Calculated properties

Within r2SCAN+SOC, the (001) surface of TaAlB (Cmcm) (7.7 Å film) is found to have a DOS within ~0.2 eV of E_F of 0.324 states/eV per atom.